compound & space group & case & theory & calculated VBM–CBM gap [eV] \\
\hline
GaInBaO$_{4}$ & Imma & - & r2SCAN & 1.90 \\
ZrIn$_{2}$F$_{6}$ & C2/m & - & HSE06 & 3.97 \\
Hg$_{2}$BeCdTe$_{4}$ & I$\bar{4}$2m & - & PBEsol & 0.38 \\
In$_{2}$KClBr$_{2}$(110) surface & I4/mmm & 9.6 Å thick film & HSE06 & 2.62 \\